First-principles data

Calculations on a Ga vacancy near the interface of SiO2 on GaN(1-100) (6.2 Å into the GaN from interface 2, at a site bonded to 4 N, Fermi level at the VBM of GaN, against α-Ga) with HISS (remark: one site in one model; the defect moves or rebonds away from this site; a hybrid's energy for a metal is a doubtful reference; not checked against measurements) yield a formation energy (charge +3) of 5.04 eV and a formation energy (charge +2) of 6.09 eV.
With r2SCAN on r2SCAN+rVV10 geometries, we obtain for a free-standing (010) film of 6 cation layers cut from polar orthorhombic (Pca21) Hf0.5Zr0.5O2 (polar axis c, Hf and Zr in alternate planes, 2×1 cell, bare, doped with 1 La for Hf and 1 interstitial H per 53 Å² cell, dopants in the outermost cation layer) (remark: the same calculation in r2SCAN+rVV10 missed its lab check; the doped film is only metastable with the dopants in the middle; includes a lasting rearrangement of the host with the dopants in the middle) a segregation energy from the film's middle (negative if favorable) of -1.760 eV per La.
With RPBE//r2SCAN+rVV10, we obtain for the reaction 1/2 N2(g) → N(surface) on restructured form of adsorbate-free C54-TiSi2(001) after adsorbing 7.7 N per nm² (1.57 nm² surface cell) (remark: not checked against measurements; a rebuilt layer, which a real surface needn't reach) a mean reaction energy (from zero up to this coverage) of -0.95 eV and a mean reaction energy (from 5.1 per nm² up to this coverage) of -0.85 eV.
Calculations on a Zn atom (bonded to 4 O; 3.11 Å from the defect) at an O vacancy (charge +2; the missing O was bonded to 5 Zn; nearest metals Zn at 2.3 Å, Zn at 2.3 Å, Zn at 2.4 Å, Zn at 2.6 Å and Zn at 2.7 Å) in a-Ga-Zn-O (cation ratio Ga:Zn = 1:5) with HSE06 on r2SCAN geometries (remark: such values missed their lab check; a learned potential made the glass; includes a lasting rearrangement of the glass) yield a quadrupole coupling C_Q of ⁶⁷Zn of 13.1 MHz.
Calculations on gaseous As(OH)3 (name: trihydroxyarsine) with binary-encounter-Bethe (BEB) theory on G0W0 levels//ωB97X-D3(BJ) (remark: this method missed its lab check) yield a peak total electron-impact ionization cross section of 9.36 Å².
With DD-RSH-CAM, we obtain for a Sb dopant on a Ga site (SbGa) in cubic ordered Ga0.25Al0.75P [P-43m] (ordered alloy) a zero phonon line (hole capture at charge +1) of 1.32 eV, a relaxation energy (hole capture at charge +1) of 0.23 eV, a mean phonon energy (hole capture at charge +1) of 42 meV, a lower bound on the Huang Rhys factor (hole capture at charge +1) of 5.4, a classical barrier to nonradiative capture (hole capture at charge +1) of 1.32 eV and an emission peak if radiative (hole capture at charge +1) of 1.09 eV.
Calculations on the reaction Zr(SCH3)* + 3 F* → Zr vacancy + ZrF3(SCH3)(g) at a top Zr atom (originally bonded to 6 F; already out on the surface, 6.4 Å from its lattice site) on surface-fluorinated monoclinic ZrO2(-111) (F coverage: 18.0 atoms/nm²) (for a reconstructed variant of the surface, lateral cell area 1.33 nm²) with ωB97M-V//r2SCAN+rVV10 (remark: not checked against measurements; the surface has many rebuilt forms, and lower ones may exist; the surface is metastable, as it has a lower form) yield a desorption energy of the etch product of 2.73 eV.
Calculations on the reaction Si3H8* → SiH3SiH2* + SiH3* on Ru/Si-terminated CsCl-type RuSi(110) precovered with 3.1 PF3 per nm² (0.97 nm² cell) with harmonic transition-state theory on RPBE//rev-vdW-DF2 (remark: the saddle has no imaginary mode on a rigid slab; the barrier may be too low, as DFT didn't follow the whole path) yield a log10 of the reaction probability per collision from the gas (300 °C, if the layer doesn't block it) of -13.7.
With r2SCAN molecular dynamics, we obtain for the recoil ejection of F from the surface of (0001)-oriented fluorinated α-Al2O3 with a bridging-F coverage of 15.3 nm⁻² (θ = 50° from the outward normal, φ random over open azimuths, highest atom F with 2 F-Al surface bonds, E_R = 13.18 eV, 1.37 nm² cell, T = 0 K, one trajectory) a rise of the F (at 7.28 fs) of 0.52 Å, a rise of the F (at 15.13 fs) of 1.02 Å, a rise of the F (at 23.52 fs) of 1.55 Å, a rise of the F (at 31.73 fs) of 2.02 Å, a rise of the F (at 42.78 fs) of 2.56 Å and a rise of the F (at 53.5 fs) of 3.01 Å.
With DFT-r2SCAN, we obtain for interstitial Ti in amorphous AlN (ground-state site in each structural model, averaged over models) (remark: not checked against measurements; a learned potential made the glass; an electronic state is unsure) a transition level above valence band (+2/+1) of 1.26 eV and a transition level above valence band (+1/0) of 2.08 eV.
With PBEsol ΔSCF on r2SCAN geometries, we obtain for the Ba-W pair (BaHf–WHf) in monoclinic hafnium oxide (charge 0, atom: W with 7 O at 1.84 to 2.32 Å, part of the defect) (remark: such values missed their lab check, which had only other elements) a core-level W 4f binding-energy shift (relative to W on Hf's site at charge +2) of -0.68 eV.
With DFT-r2SCAN, we obtain for a Ga atom (with a share of the trapped electrons; neighbours O at 1.88, 1.92 and 1.98 Å; nearest metal Ga at 2.47 Å; 1.63 Å from the defect) at an O vacancy (charge 0; the missing O was bonded to 1 In and 2 Ga; nearest metals Ga at 1.6 Å, Ga at 1.6 Å, In at 2.9 Å, Ga at 3.1 Å and Zn at 3.1 Å) in a-InGaZnO (In:Ga:Zn = 1:2:1) (remark: such values missed their lab check; a learned potential made the glass) a quadrupole coupling C_Q of ⁷¹Ga of -27.3 MHz and a field-gradient asymmetry η of 0.86.
Calculations on interstitial H next to interstitial H in cubic Y2O3 [Ia-3] (charge 0, C1 symmetry, local vibrational mode: the 3rd highest of 6) with PBEsol at r2SCAN's lattice (remark: the structure may be metastable in r2SCAN) yield a harmonic wavenumber of 1086 cm-1.
Calculations on gaseous ScBr3 (name: scandium tribromide) with binary-encounter-Bethe (BEB) theory on G0W0 levels//ωB97X-D3(BJ) (remark: not checked against measurements) yield a total electron-impact ionization cross section at 100 eV of 15.1 Å², a total electron-impact ionization cross section at 200 eV of 11.3 Å², a total electron-impact ionization cross section at 500 eV of 6.38 Å² and a total electron-impact ionization cross section at 1000 eV of 3.80 Å².
With RPBE, we obtain for tetragonal copper dialuminide [I4/mcm] (C16 phase, pure shear stress on the (110) plane in the [001] direction) (remark: past the first instability in r2SCAN) a true shear stress (at 35% shear strain) of 7.28 GPa, a true shear stress (at 36.8% shear strain) of 7.11 GPa and a true shear stress (at 38.5% shear strain) of 6.12 GPa.
Calculations on the reaction O-H* + W(NtBu)2(NMe2)2 → O-W(NtBu)(NHtBu)(NMe2)2* (addition across a double bond) on α-cristobalite SiO2(101) surface with 4.9 single silanol groups/nm² (1.63 nm² supercell) with r2SCAN+rVV10 (remark: charges from the smooth valence density) yield a total Bader charge of the atoms that came from the gas (with the products adsorbed) of 0.36 e.
Calculations on the gas-phase reaction SiBr3Cl + HCl → SiBr2Cl2 + HBr with ωB97M-V//ωB97X-D3(BJ) yield a reaction enthalpy at 298 K of -6.9 kJ/mol, a Gibbs energy of reaction at 100 °C and 1 bar of -8.8 kJ/mol, a Gibbs energy of reaction at 200 °C and 1 bar of -9.4 kJ/mol, a Gibbs energy of reaction at 300 °C and 1 bar of -10.1 kJ/mol and a Gibbs energy of reaction at 400 °C and 1 bar of -10.8 kJ/mol.
Calculations on an O atom (neighbours Ga at 1.86 Å (which has 4 O), In at 2.06 Å (5 O), In at 2.15 Å (5 O)) in a-InGaZnO (In:Ga:Zn = 1:4:1) (no defects, quench #1, broadening = 1 eV, energy calibrated to expt. ZnO peak) with r2SCAN with half a core hole (remark: not checked against measurements; a learned potential made the glass) yield a peak cross-section of the O K-edge absorption (1st of 3 peaks) of 1.05 Mb, a peak cross-section of the O K-edge absorption (2nd of 3 peaks) of 1.03 Mb and a peak cross-section of the O K-edge absorption (3rd of 3 peaks) of 0.54 Mb.
Calculations on subsurface interstitial O under the N-terminated ε-TaN(10-11) surface (the most weakly bound atom of an adsorbed layer of 9.5 O atoms/nm² (8 per cell), with the others left on the surface, most stable site 2.15 to 4.3 Å deep) with rev-vdW-DF2 (remark: this method missed its lab check on pure metals; the layer reconstructs the surface, and other reconstructions may be lower; a whole plane shifted sideways, so it may depend on the slab's size; metastable, as a structure with a displaced host atom lies lower; reference state: metastable, as a structure with a displaced host atom lies lower) yield an energy relative to O on the surface of 1.15 eV.
Calculations on the reaction Si2H6(g) → SiH3* + SiH3* (dissociative adsorption) at the two atoms of one dimer (bare As and bare As) on clean GaAs(001)-(2×4)β2 (for a top dimer in a 2.55 nm² periodic cell) with r2SCAN+rVV10 (remark: this method missed its lab check on barriers) yield an activation barrier (from the adsorbed state) of 2.10 eV, a transition-state energy (relative to the separated reactants) of 1.59 eV, a reverse barrier of 0.74 eV and an overall barrier (largest rise from any state to a later one) of 2.10 eV.
With r2SCAN-D4//ωB97X-D3(BJ), we obtain for the ligand-exchange pathway from WH2(O)F2 + AlH3 to WH3(O)F + AlH2F in the gas phase (remark: not checked against measurements) a reaction enthalpy at 298 K of -86.7 kJ/mol.
Calculations on the reaction MoCp2Cl2(g) + 5/4 H2O(g) → Mo(s) + 7/4 CpH(g) + 5/4 CO(g) + 2 HCl(g) with RPBE//rev-vdW-DF2 (remark: this method missed its lab check, putting depositions too far uphill) yield an electronic reaction energy of 2.21 eV, a reaction free energy with each gas at 1 bar (200 °C) of -0.26 eV, a reaction free energy with each gas at 1 bar (300 °C) of -0.70 eV and a reaction free energy with each gas at 1 bar (400 °C) of -1.14 eV.
With DFT-HSE06, we obtain for a V_O–N complex near the m-HfO2(001)/a-SiO2 interface (within monoclinic HfO2, 5.9 Å away from interface no. 1) (remark: one site in one model) a net spin moment (charge state +5) of 0.00 μB, a length of the N atom's shortest bond, to O (charge state +5) of 1.213 Å and an intrinsic atomic orbital (IAO) charge of the N atom (charge state +5) of 0.34 e.
With DD-PBE0 on HSE06 geometries, we obtain for the Al-Ta pair (AlZr–TaZr) in monoclinic zirconia (charge -1, spin 1/2, about C1 symmetry, nucleus: O with 1 Ta at 2.02 Å and 2 Zr at 2.08 to 2.11 Å, 2.02 Å from the atom with the most spin) an isotropic ¹⁷O hyperfine coupling a of 3.88 MHz, an axial ¹⁷O hyperfine coupling b (A∥ = a + 2b) of -4.03 MHz, a quadrupole coupling eQVzz/h of ¹⁷O of 2.47 MHz and a net spin on the atom (in its Voronoi cell) of 0.046 electrons.
Calculations on Zn2SnO4 (P4122) with 6.25% of the Zn sites occupied by Ce (1.5×10²¹ cm⁻³) (r2SCAN cell dimensions of the dopant-free crystal, periodic neutral dopants on 4-coordinate sites with O ligands, local point group 2, spin-orbit effects excluded) with DFT-r2SCAN (remark: not checked against measurements) yield a mean energy of the lowest majority-spin Ce f level in the conduction band (above the valence band edge) of 3.08 eV, a bottom of the lowest majority-spin Ce f level in the conduction band (above the valence band edge) of 3.08 eV, a top of the lowest majority-spin Ce f level in the conduction band (above the valence band edge) of 3.09 eV, a filling of the lowest majority-spin Ce f level in the conduction band of 100 % and a share on Ce of the lowest majority-spin Ce f level in the conduction band of 98 %.
Calculations on a Ga atom (bonded to 5 O; 3.77 Å from the defect) at an O vacancy holding one H (charge +1; as H on metal; the missing O was bonded to 3 Ga; nearest metals Ga at 2.0 Å, Ga at 2.0 Å, Ga at 2.2 Å, Ga at 3.1 Å and Ga at 3.3 Å) in glassy Ga2O3 with HSE06 on r2SCAN geometries (remark: such values missed their lab check; a learned potential made the glass) yield a quadrupole coupling C_Q of ⁷¹Ga of 29.7 MHz.
With DFT-HSE06, we obtain for a Pt dopant on a Sn site (PtSn) in rutile tin dioxide (charge +1, spin 1/2, about D2h symmetry, nucleus: O with 1 Pt at 1.94 Å and 2 Sn at 2.16 Å, 1.94 Å from the atom with the most spin, mean of 2 alike) a principal ¹⁷O hyperfine value (smallest in size) of 13.4 MHz, a principal ¹⁷O hyperfine value (middle in size) of 15.0 MHz, a principal ¹⁷O hyperfine value (largest in size) of -88.5 MHz and a core-polarization part of the isotropic ¹⁷O hyperfine coupling of 29.0 MHz.
Calculations on an O atom (bonded to 1 Ga and 2 Zn; 2.94 Å from the defect) at an O vacancy holding one H (charge +1; as H on metal; the missing O was bonded to 1 Ga and 2 Zn; nearest metals Ga at 1.7 Å, Zn at 2.0 Å, Zn at 2.2 Å, Zn at 2.9 Å and Zn at 3.8 Å) in a-Ga-Zn-O (cation ratio Ga:Zn = 1:1) with DFT-r2SCAN (remark: such values missed their lab check; a learned potential made the glass) yield a quadrupole coupling C_Q of ¹⁷O of 4.94 MHz and a field-gradient asymmetry η of 0.31.
With r2SCAN+rVV10, we obtain for a free-standing (001) film of 6 cation layers cut from polar orthorhombic (Pca21) Hf0.5Zr0.5O2 (polar axis c, Hf and Zr in alternate planes, 1×2 cell, with 2 × (OH⁻ added on the positive face and H⁺ added on the negative face), doped with 2 In for Hf and 1 O vacancy per 53 Å² cell, dopants in the outermost cation layer at the polarization's positive face) (remark: not checked against measurements; includes a lasting rearrangement of the host) a solution energy (taking up bixbyite In2O3 and giving off monoclinic HfO2) of 0.016 eV per In.
With RPBE//rev-vdW-DF2, we obtain for Ir(MeCp)(cod) adsorbed on Ir(111) precovered with 5.6 CO per nm² (1.61 nm² cell, cod: 1,5-cyclooctadiene) (remark: the same calculation in rev-vdW-DF2 missed its lab check on clean surfaces) an adsorption energy (negative if bound) of 0.91 eV and a change in adsorption energy from the clean surface (positive if weaker) of 0.47 eV.
With r2SCAN+rVV10, we obtain for a surface N atom (bonded to 2 H and 2 Si; donating an H bond to Br, donating an H bond to N; 2.1 Å below the adsorbate-free surface's top heavy atom) beside reacted HBr (split into Br (with no bond to the surface) and H (on N)) on amorphous Si2N2O terminated with 1.7 NH2, 3.4 OH and 3.4 NH per nm² (adsorption density 0.85 nm⁻²) (remark: one small patch, and a learned potential made the glass; the surface is metastable, as it has a lower form; other products may be lower) a shortest bond length N-H of 1.03 Å, a longest bond length N-H of 1.08 Å, a bond length N-Si of 1.79 Å, a hydrogen-bond length from H to its acceptor (donated to N) of 2.02 Å and a hydrogen-bond length from H to its acceptor (donated to Br) of 2.08 Å.
With ωB97X-D3(BJ), we obtain for the transition state of the gas-phase ligand exchange MoCp2Cl2 + AlH3 → MoHCpCl2 + AlH2Cp (triplet path, step 1 of 2) a Mo-C distance (bond that the reaction breaks) of 2.30 Å, a Mo-C Mayer bond order (bond that the reaction breaks) of 0.88, a Al-H distance (bond that the reaction breaks) of 1.67 Å, a Al-H Mayer bond order (bond that the reaction breaks) of 0.43, a Mo-H distance (bond that the reaction forms) of 1.76 Å and a Mo-H Mayer bond order (bond that the reaction forms) of 0.50.